Computed values

## LiCuGeSe₃ (space group P1, No. 1), 1 + 1 superlattice
LDA results
remark: doubtful: it includes the strain energy of another functional's geometry
E_form: -0.43 eV atom⁻¹